compound & system & theory & remark & lattice constant a [Å] & lattice constant c [Å] \\
\hline
layered hexagonal (held flat) GaN with Gd on 33.3% of the cation sites & clamped to the wurtzite phase's (0001) plane at +2% biaxial strain, one quasi-random Ga32Gd16N48 cell & LDA & not checked against measurements & 3.441 & 4.992 \\
Zn-Hf co-doped h-BN-like Al$_{0.75}$Sc$_{0.25}$N (8.33% Zn, 8.33% Hf of cation sites), constrained to be planar & stress-free, Al$_{28}$Sc$_{12}$Hf$_4$Zn$_4$N$_{48}$ SQS supercell, one configuration & r2SCAN+rVV10 & not checked against measurements & 3.444 & 4.341 \\